unimolecular decomposition of ZnBr2(g) to ZnBr(g) and Br(g)
functional: PBE0-D3(BJ)//ωB97X-D3(BJ)
remark: not checked against measurements
bond cleavage energy at 0 K: 3.78 eV

gas-phase dissociation Ti(OiPr)3 → Ti(OiPr)2 + OiPr
functional: PBE0-D3(BJ)//ωB97X-D3(BJ)
remark: not checked against measurements
bond cleavage energy at 0 K: 4.56 eV